Crystal & System & Theory & Remark & Result \\
\hline
InGaZnO$_4$ (amorphous, quench rate = 3 K/ps) & O atom (bonded to 1 In, 1 Ga and 1 Zn; to 2 Ga and 1 Zn without the defect; 1.90 Å from the defect) at an O vacancy (charge +2; the missing O was bonded to 1 In, 1 Ga and 2 Zn; nearest metals Zn at 2.1 Å, In at 2.2 Å, Zn at 2.3 Å, Ga at 2.6 Å and Ga at 3.6 Å) & LAK on r²SCAN geometries & such values missed their lab check; a learned potential made the glass; includes a lasting rearrangement of the glass & quadrupole coupling C_Q of ¹⁷O 5.50 MHz \\
amorphous SiO2 with 4.1 OH per nm² & reaction O-[C2H6ClSi]* + HfCl4 → O-HfCl3* + [C2H6ClSi]Cl at a full inhibitor layer of dichlorodimethylsilane (bound by SiMe2Cl2 + H* → SiC2H6Cl* + HCl; 2.8 per nm²), 1.45 nm² cell & r²SCAN+rVV10 & one patch of a glass that a learned potential made; the slab has a lower form & Bader charge of the reacting O atom at the transition state -1.54 e; Bader charge of the reacting Si atom at the transition state 2.87 e; Bader charge of the reacting Hf atom at the transition state 2.50 e; Bader charge of the reacting Cl atom at the transition state -0.71 e \\